First-principles data

HSE06 hybrid DFT run on zircon (ZrSiO₄), Zr monovacancy, charge +1, spin 1/2, about C1 symmetry, nucleus: Zr with 8 O at 2.09 to 2.30 Å, 4.21 Å from the atom with the most spin (remark: the state is in doubt) finished: quadrupole coupling eQVzz/h of ⁹¹Zr = -26.9 MHz, field-gradient asymmetry η = 0.50, net spin on the atom (in its Voronoi cell) = 0.000 electrons
HSE06 hybrid DFT run on HfZrO₄ in Pc, pair made of a F substitutional on O and an O monovacancy, polar orthorhombic phase, Hf and Zr in alternate (001) planes, charge 0, spin 1/2, on the O site with 2 Hf and 1 Zr at a mean 2.11 Å and the O site with 2 Hf and 2 Zr at a mean 2.19 Å, about C1 symmetry, nucleus: Zr with 6 O at 2.05 to 2.27 Å, 3.53 Å from the atom with the most spin (remark: not checked against measurements) finished: quadrupole coupling eQVzz/h of ⁹¹Zr = -22.1 MHz, field-gradient asymmetry η = 0.73
PBEsol on HSE06 geometries run on monoclinic ZrO₂ in P2₁/c, La substitutional on Zr, charge 0, spin 1/2, about C1 symmetry, nucleus: Zr with 7 O at 2.01 to 2.34 Å, 2.12 Å from the atom with the most spin (remark: a lower, rearranged state exists) finished: quadrupole coupling eQVzz/h of ⁹¹Zr = -43.6 MHz, net spin on the atom (in its Voronoi cell) = -0.010 electrons
DD-PBE0 on HSE06 geometries run on monoclinic HfO₂, Zr substitutional on Hf, charge -1, spin 1/2, about C1 symmetry, nucleus: Zr with 7 O at 2.11 to 2.30 Å, part of the defect and with the most spin (remark: not checked against measurements) finished: quadrupole coupling eQVzz/h of ⁹¹Zr = -25.4 MHz
r²SCAN on HSE06 geometries run on α-quartz SiO2 in P3221, Zr on Si's site next to a vacancy of O, charge -1, spin 1/2, about C1 symmetry, nucleus: Zr with 3 O at 1.98 to 2.01 Å, part of the defect and with the most spin (remark: not checked against measurements) finished: quadrupole coupling eQVzz/h of ⁹¹Zr = 36.7 MHz